r2SCAN+rVV10 run on dried amorphous SiO2, with strained, exposed Si and 1.4 free OH per nm², inhibitor layer of aniline (bound by aniline → C6H6N* + H*, opening a bond of the surface), 1.45 nm² cell (remark: this method missed its lab check on layers' densities and losses; one more molecule would fit; one patch of a glass that a learned potential made; sensitive to the site; the slab has a lower form) finished: saturation coverage, until sites run out or further molecules gain over 1.2 eV less than the first = 1.4 molecules per nm²